First-principles data

According to PBEsol on HSE06 geometries, a vacancy of O next to a vacancy of O in monoclinic ZrO2 (P21/c) (charge -1, spin 1/2, on the O site with 4 Zr at a mean 2.21 Å and the O site with 4 Zr at a mean 2.21 Å, about Ci symmetry, nucleus: Zr with 5 O at 2.06 to 2.26 Å, with the most spin, mean of 2 alike) (remark: hardly checked against measurements for such a metal; much of the isotropic part may be the PAW potential's error; the isotropic part is numerically unsure by about 3 MHz; the orbital term is left out, and may be large; the isotropic part lacks core polarization) has an isotropic hyperfine parameter a for zirconium-91 of 3.90 MHz.